Y2MgCu2 (space group P4/mbm) | DFT (r2SCAN) | phonon energy at which the cumulative resistivity at 77 K reaches 50% of its total 11 meV